First-principles data

trigonal CsCaSbBr6(11-20) slab (P312), slab thickness = 11.0 Å by optB88-vdW (remark: doubtful: it includes the strain energy of another functional's geometry) => surface energy 0.3 J/m²
Zr3TiN4 (C2/m), O substituting for N (next to 2 Ti and 4 Zr), 25% O by DFT (PBEsol) => density of states within about 0.4 eV of the Fermi level 0.390 states/eV per atom
tetragonal RhNi3Pd2 (P4/mmm) by DFT (PBEsol) => volume 12 Å³ per atom
cubic BaSnF6 (Fm-3m) by r2SCAN meta-GGA => volume 24 Å³ per atom
W5Ag, (010) slab, around 14 Å thick, {100} surface in the parent cubic setting by r2SCAN meta-GGA => work function 4.4 eV
monoclinic Pd2Ag5(001) slab (C2/c), slab thickness = 7.3 Å by DFT (PBEsol) (remark: doubtful) => density of states within about 0.2 eV of the Fermi level 0.300 states/eV per atom
cubic Nb2WMo (Fm-3m) by BEEF-vdW => density of states within about 0.2 eV of the Fermi level 0.602 states/eV per atom, mean Fermi velocity 7.868 10⁵ m/s
monoclinic Sc2V2O7(010) slab (C2/m), slab thickness = 13.3 Å by HSE06 hybrid DFT (remark: doubtful: the cells may differ in a second way, such as a distortion that only some of them made, so their differences needn't come from the stated change) => calculated band gap 2.1 eV
orthorhombic Cs2PdS2 (Cmc21) by r2SCAN meta-GGA => hole mass (harmonic mean over directions) 1.444 m_e
Mg4Ta3MnN8 (R-3m), C substituting for N (next to 3 Mg and 3 Ta), 1 in 16 by r2SCAN meta-GGA => density of states within about 0.4 eV of the Fermi level 0.222 states/eV per atom, spin polarisation near the Fermi level 34.39 %, net spin moment of the cell 8.769 μB, largest spin moment on one atom 3.998 μB
monoclinic In3Se2S2(010) slab (C2/m), slab thickness = 3.9 Å by HSE06 hybrid DFT => density of states within about 0.2 eV of the Fermi level 0.611 states/eV per atom
kesterite Cu2ZnGeS4 (I-4), Mn_Cu (site 1 of 2), substitution level 1/8 by DFT (PBEsol) => substitution energy 0.7 eV
trigonal AlGeTe3 (P-31m) by vdW-DF-cx (remark: doubtful: it includes the strain energy of another functional's geometry) => formation energy -0.2 eV per atom
rhombohedral Ga7P2As4Sb (R3m), Pb_Ga (site 3 of 7), substitution level 1/21 by MACE-MPA-0+D3(BJ) (machine-learned potential) => substitution energy 1.3 eV
tetragonal Lu2MoO6 (I-42m) by mBEEF => electron effective mass 2.85 electron masses
trigonal NiAgBi2(10-10) slab (P-3m1), slab thickness = 11.1 Å by PET-OMat-S (machine-learned potential) => surface energy 0.5 J/m²
Si2Te2I (P-1) by rVV10 => electron effective mass 0.58 electron masses
Cd2HgTe3, (010) film, about 14 Å thick ({110} on the underlying cubic axes), with Se for the outermost Te by r2SCAN meta-GGA => calculated band gap 1.0 eV
rhombohedral NaRhSe2 (R-3m) by DFT-LDA => electron effective mass 0.24 electron masses
orthorhombic BeCd2O3 (Cmc21) by DFT (PBEsol) (remark: without LO-TO splitting) => highest zone-center phonon 737 cm⁻¹
U2O4BrCl, nanosheet by HSE06 hybrid DFT => calculated band gap 2.4 eV
tetragonal ZrGeO4(110) slab (I41/amd), slab thickness = 11.9 Å by MS0 => calculated smallest direct gap 4.346 eV
rhombohedral ZnSe(11-20) slab (R3m), slab thickness = 6.0 Å by r2SCAN meta-GGA => electron affinity 3.4 eV; vs expt.: ZnSe (F-43m): electron affinity = 4.09 eV (approximate value)
Br2ICl (C2/m) by PET-MAD-S 1.6+D3(BJ) (machine-learned potential) => volume 32 Å³ per atom